r2SCAN+rVV10 run on isolated slab with 5 metal-atom layers built from bulk P21/c Hf0.5Zr0.5O2 in the (-101) orientation, layered order with Hf and Zr each on every other plane, no surface passivation (remark: not checked against measurements) finished: longitudinal surface stress along the 5.21 Å edge of the surface cell (negative if compressive) = -1.86 N/m, surface stress ⊥ 5.21 Å cell edge (+ tensile, − compressive) = 5.00 N/m, magnitude of the surface stress fxy (x along the 5.21 Å cell edge) = 0.19 N/m